{"compound": "Rh2Pd2Pt", "space_group": "Cmcm", "method": "r2SCAN", "Rh 4d orbital occupancy per atom": 8.1, "band center ε_4d − EF of occupied Rh states [eV]": -2.98, "Pd 4d orbital occupancy per atom": 9.2, "band center ε_4d − EF of occupied Pd states [eV]": -2.74, "Pt 5d orbital occupancy per atom": 8.8, "band center ε_5d − EF of occupied Pt states [eV]": -3.69}
{"compound": "Rb3YU2Te6", "space_group": "C2/m", "method": "r2SCAN+rVV10", "Rb 4p orbital occupancy per atom": 6.0, "VBM-referenced center of mass of the occupied Rb 4p partial DOS [eV]": -12.27, "Y 4d orbital occupancy per atom": 1.8, "U 6d orbital occupancy per atom": 2.0, "U 5f orbital occupancy per atom": 3.2, "VBM-referenced center of mass of the occupied U 5f partial DOS [eV]": -0.20}
{"compound": "Cs2NpF7", "space_group": "C2/c", "method": "r2SCAN+U", "F 2p orbital occupancy per atom": 5.5, "VBM-referenced center of mass of the occupied F 2p partial DOS [eV]": -2.55}
{"compound": "Ce3Pt3Bi4", "space_group": "I-43d", "method": "r2SCAN+rVV10", "Ce 5d orbital occupancy per atom": 2.3, "band center ε_5d − EF of occupied Ce states [eV]": -2.36, "Ce 4f orbital occupancy per atom": 1.1, "band center ε_4f − EF of occupied Ce states [eV]": -0.43, "Pt 5d orbital occupancy per atom": 9.0, "band center ε_5d − EF of occupied Pt states [eV]": -3.28}
{"compound": "Pd-Bi compound Pd2Bi", "space_group": "Cmc21", "method": "r2SCAN", "Pd 4d orbital occupancy per atom": 9.4, "band center ε_4d − EF of occupied Pd states [eV]": -2.79, "Bi 6s orbital occupancy per atom": 1.7, "band center ε_6s − EF of occupied Bi states [eV]": -11.42, "Bi 6p orbital occupancy per atom": 3.1, "band center ε_6p − EF of occupied Bi states [eV]": -3.92}
{"compound": "C2H10Co2F4N2O6P2", "space_group": "C2/c", "method": "r2SCAN+rVV10", "N 2p orbital occupancy per atom": 3.7, "VBM-referenced center of mass of the occupied N 2p partial DOS [eV]": -8.52, "H 1s orbital occupancy per atom": 0.5, "VBM-referenced center of mass of the occupied H 1s partial DOS [eV]": -7.53, "Co 3d orbital occupancy per atom": 7.2, "VBM-referenced center of mass of the occupied Co 3d partial DOS [eV]": -2.00}
{"compound": "Pd6GaSb2", "space_group": "P-62m", "method": "r2SCAN", "Sb 5s orbital occupancy per atom": 1.6, "band center ε_5s − EF of occupied Sb states [eV]": -10.31, "Sb 5p orbital occupancy per atom": 3.2, "band center ε_5p − EF of occupied Sb states [eV]": -4.52}
{"compound": "potassium calcium cerium oxide K3CaCe2O6", "space_group": "C2/m", "method": "r2SCAN+U", "K 3p orbital occupancy per atom": 5.9, "band center ε_3p − EF of occupied K states [eV]": -14.74, "Ce 5d orbital occupancy per atom": 1.4, "band center ε_5d − EF of occupied Ce states [eV]": -4.13, "Ce 4f orbital occupancy per atom": 1.0, "band center ε_4f − EF of occupied Ce states [eV]": -1.50}
{"compound": "La6SbTe5", "space_group": "C2/m", "method": "r2SCAN+rVV10", "La 5d orbital occupancy per atom": 2.2, "La 4f orbital occupancy per atom": 0.2, "band center ε_4f − EF of occupied La states [eV]": -1.98, "Sb 5s orbital occupancy per atom": 1.5, "band center ε_5s − EF of occupied Sb states [eV]": -9.45, "Sb 5p orbital occupancy per atom": 3.7}
{"compound": "silver copper tin selenide AgCuSnSe4", "space_group": "Imma", "method": "r2SCAN", "Sn 5p orbital occupancy per atom": 2.1, "Se 4p orbital occupancy per atom": 4.6, "band center ε_4p − EF of occupied Se states [eV]": -2.88}
{"compound": "Mg-Mn-Zn compound MgMnZn4", "space_group": "F-43m", "method": "r2SCAN", "Mn 3d orbital occupancy per atom": 5.7, "band center ε_3d − EF of occupied Mn states [eV]": -3.42, "Zn 3d orbital occupancy per atom": 10, "band center ε_3d − EF of occupied Zn states [eV]": -7.98}
{"compound": "Mn-Ru-Ir-Sn compound MnRuIrSn", "space_group": "F-43m", "method": "r2SCAN", "Mn 3d orbital occupancy per atom": 5.5, "band center ε_3d − EF of occupied Mn states [eV]": -3.05, "Ru 4d orbital occupancy per atom": 7.6, "band center ε_4d − EF of occupied Ru states [eV]": -2.40, "Ir 5d orbital occupancy per atom": 8.2, "band center ε_5d − EF of occupied Ir states [eV]": -3.22}
{"compound": "Li2Mg3PaSe6", "space_group": "C2/m", "method": "r2SCAN", "Pa 6d orbital occupancy per atom": 2.5, "Pa 5f orbital occupancy per atom": 1.9, "VBM-referenced center of mass of the occupied Pa 5f partial DOS [eV]": -1.10, "Se 4p orbital occupancy per atom": 5.1, "VBM-referenced center of mass of the occupied Se 4p partial DOS [eV]": -3.28}
{"compound": "strontium rhodium palladium antimonide SrRhPdSb2", "space_group": "P4/nmm", "method": "r2SCAN", "Rh 4d orbital occupancy per atom": 8.6, "band center ε_4d − EF of occupied Rh states [eV]": -2.62, "Pd 4d orbital occupancy per atom": 9.4, "band center ε_4d − EF of occupied Pd states [eV]": -3.49, "Sb 5s orbital occupancy per atom": 1.7, "band center ε_5s − EF of occupied Sb states [eV]": -9.92}
{"compound": "C9H10ClNO3S", "space_group": "P-1", "method": "r2SCAN+rVV10", "N 2p orbital occupancy per atom": 3.9, "VBM-referenced center of mass of the occupied N 2p partial DOS [eV]": -5.58, "S 3p orbital occupancy per atom": 1.5, "VBM-referenced center of mass of the occupied S 3p partial DOS [eV]": -7.34, "Cl 3p orbital occupancy per atom": 5.1, "VBM-referenced center of mass of the occupied Cl 3p partial DOS [eV]": -2.57}
{"compound": "wurtzite-stannite CZTS", "method": "r2SCAN", "Cu 3d orbital occupancy per atom": 9.8, "VBM-referenced center of mass of the occupied Cu 3d partial DOS [eV]": -1.88, "Zn 3d orbital occupancy per atom": 10, "VBM-referenced center of mass of the occupied Zn 3d partial DOS [eV]": -7.43, "Sn 5s orbital occupancy per atom": 1.2, "VBM-referenced center of mass of the occupied Sn 5s partial DOS [eV]": -9.29}
{"compound": "C6H9N15O4", "space_group": "P-1", "method": "r2SCAN+rVV10", "C 2p orbital occupancy per atom": 1.9, "VBM-referenced center of mass of the occupied C 2p partial DOS [eV]": -6.26, "H 1s orbital occupancy per atom": 0.4, "VBM-referenced center of mass of the occupied H 1s partial DOS [eV]": -8.50, "O 2p orbital occupancy per atom": 4.4, "VBM-referenced center of mass of the occupied O 2p partial DOS [eV]": -4.49}
{"compound": "Li-Ba-Bi compound Li4Ba3Bi4", "space_group": "Immm", "method": "r2SCAN+rVV10", "Ba 5p orbital occupancy per atom": 6.0, "band center ε_5p − EF of occupied Ba states [eV]": -13.68, "Bi 6s orbital occupancy per atom": 1.8, "band center ε_6s − EF of occupied Bi states [eV]": -10.05, "Bi 6p orbital occupancy per atom": 4.6, "band center ε_6p − EF of occupied Bi states [eV]": -1.57}
{"compound": "lanthanum europium palladium phosphide LaEuPd4P4", "space_group": "P4/mmm", "method": "r2SCAN", "La 5d orbital occupancy per atom": 2.2, "band center ε_5d − EF of occupied La states [eV]": -3.30, "La 4f orbital occupancy per atom": 0.2, "band center ε_4f − EF of occupied La states [eV]": -2.29, "Eu 5d orbital occupancy per atom": 1.8, "Eu 4f orbital occupancy per atom": 6.8}
{"compound": "Sr-Zn-In compound SrZnIn", "space_group": "P63/mmc", "method": "r2SCAN", "Zn 3d orbital occupancy per atom": 10, "band center ε_3d − EF of occupied Zn states [eV]": -7.23, "In 5s orbital occupancy per atom": 1.6, "band center ε_5s − EF of occupied In states [eV]": -5.42, "In 5p orbital occupancy per atom": 3.3, "band center ε_5p − EF of occupied In states [eV]": -1.50}
{"compound": "RbTlIrF6", "space_group": "P-31c", "method": "r2SCAN", "Rb 4p orbital occupancy per atom": 6.0, "VBM-referenced center of mass of the occupied Rb 4p partial DOS [eV]": -9.44, "Tl 6s orbital occupancy per atom": 1.9, "VBM-referenced center of mass of the occupied Tl 6s partial DOS [eV]": -3.49, "Tl 6p orbital occupancy per atom": 0.4, "VBM-referenced center of mass of the occupied Tl 6p partial DOS [eV]": -4.74}
{"compound": "BaSn2S3", "space_group": "P21/m", "method": "r2SCAN+rVV10", "Ba 5p orbital occupancy per atom": 6.0, "VBM-referenced center of mass of the occupied Ba 5p partial DOS [eV]": -12.72, "Sn 5s orbital occupancy per atom": 1.7, "VBM-referenced center of mass of the occupied Sn 5s partial DOS [eV]": -5.62, "Sn 5p orbital occupancy per atom": 1.9, "S 3p orbital occupancy per atom": 4.9}
{"compound": "monoclinic NaSbS2", "space_group": "C2/c", "method": "r2SCAN", "Sb 5s orbital occupancy per atom": 1.8, "VBM-referenced center of mass of the occupied Sb 5s partial DOS [eV]": -8.58, "Sb 5p orbital occupancy per atom": 2.4, "S 3p orbital occupancy per atom": 4.8, "VBM-referenced center of mass of the occupied S 3p partial DOS [eV]": -2.68}
{"compound": "ytterbium iron silicide Yb2Fe3Si5", "space_group": "P4/mnc", "method": "r2SCAN", "Si 3p orbital occupancy per atom": 2.8, "band center ε_3p − EF of occupied Si states [eV]": -3.93}
{"compound": "Ba-Ag compound BaAg2", "space_group": "I41/amd", "method": "r2SCAN", "Ba 5p orbital occupancy per atom": 6.0, "band center ε_5p − EF of occupied Ba states [eV]": -14.28, "Ag 4d orbital occupancy per atom": 9.9, "band center ε_4d − EF of occupied Ag states [eV]": -4.91}
{"compound": "NiCuZn2", "space_group": "Pmmn", "method": "r2SCAN", "Ni 3d orbital occupancy per atom": 9.1, "band center ε_3d − EF of occupied Ni states [eV]": -1.70, "Cu 3d orbital occupancy per atom": 9.8, "band center ε_3d − EF of occupied Cu states [eV]": -3.43, "Zn 3d orbital occupancy per atom": 10, "band center ε_3d − EF of occupied Zn states [eV]": -7.64}
{"compound": "La-Ru-Zn compound LaRuZn4", "space_group": "Cmmm", "method": "r2SCAN", "La 5d orbital occupancy per atom": 2.7, "band center ε_5d − EF of occupied La states [eV]": -2.36, "La 4f orbital occupancy per atom": 0.3, "band center ε_4f − EF of occupied La states [eV]": -1.26, "Ru 4d orbital occupancy per atom": 7.8, "band center ε_4d − EF of occupied Ru states [eV]": -2.12}
{"compound": "Mg2Ir2AgZn5", "space_group": "P4/mbm", "method": "r2SCAN", "Ir 5d orbital occupancy per atom": 8.7, "band center ε_5d − EF of occupied Ir states [eV]": -2.56, "Ag 4d orbital occupancy per atom": 9.9, "band center ε_4d − EF of occupied Ag states [eV]": -5.17, "Zn 3d orbital occupancy per atom": 10, "band center ε_3d − EF of occupied Zn states [eV]": -7.56}
{"compound": "thulium nickel boride TmNiB4", "space_group": "Pbam", "method": "r2SCAN", "Tm 5d orbital occupancy per atom": 2.1, "band center ε_5d − EF of occupied Tm states [eV]": -4.58, "Ni 3d orbital occupancy per atom": 8.6, "band center ε_3d − EF of occupied Ni states [eV]": -2.91, "B 2p orbital occupancy per atom": 2.5, "band center ε_2p − EF of occupied B states [eV]": -4.80}
{"compound": "ordered Ga0.3Al0.7", "space_group": "C2/m", "method": "r2SCAN", "Ga 4s orbital occupancy per atom": 1.1, "band center ε_4s − EF of occupied Ga states [eV]": -5.83, "Ga 4p orbital occupancy per atom": 2.1, "band center ε_4p − EF of occupied Ga states [eV]": -4.47, "Al 3p orbital occupancy per atom": 2.0, "band center ε_3p − EF of occupied Al states [eV]": -4.73}
{"compound": "Ag-Zn compound Ag8Zn", "space_group": "I4/mmm", "method": "r2SCAN", "Ag 4d orbital occupancy per atom": 9.9, "band center ε_4d − EF of occupied Ag states [eV]": -4.84, "Zn 3d orbital occupancy per atom": 10, "band center ε_3d − EF of occupied Zn states [eV]": -7.72}
{"compound": "potassium cerium manganese selenide K4Ce3MnSe8", "space_group": "R-3m", "method": "r2SCAN+rVV10", "K 3p orbital occupancy per atom": 6.0, "band center ε_3p − EF of occupied K states [eV]": -13.89, "Ce 5d orbital occupancy per atom": 1.9, "Ce 4f orbital occupancy per atom": 1.2, "band center ε_4f − EF of occupied Ce states [eV]": -0.49, "Mn 3d orbital occupancy per atom": 5.3}